Simulation summary

Crystal	Case	Method	Remark	H–I distance of the forming or breaking bond in the activated complex [Å]	Hf–O distance of the forming or breaking bond in the activated complex [Å]	O–H distance of the forming or breaking bond in the activated complex [Å]	Hf–I distance of the forming or breaking bond in the activated complex [Å]
a-HfO2 (6.7 OH/nm²)	reaction O-H* + HfI4 → O-HfI3* + HI at a full inhibitor layer of aniline (bound by aniline + OH* → C6H6N* + H2O; 4.2 per nm²), less one molecule per cell,, 1.19 nm² cell	r²SCAN+rVV10	one patch of a glass that a learned potential made	1.71	2.10	1.70	3.08
a-SiO2 (4.1 OH/nm²)	reaction O-H* + HfI4 → O-HfI3* + HI at a full inhibitor layer of (dimethylamino)trimethylsilane (bound by SiMe3(NMe2) + H* → SiC3H9* + C2H7N; 2.8 per nm²), less one molecule per cell,, 1.45 nm² cell	r²SCAN+rVV10	one patch of a glass that a learned potential made; the slab has a lower form	1.77	2.10	1.43	3.25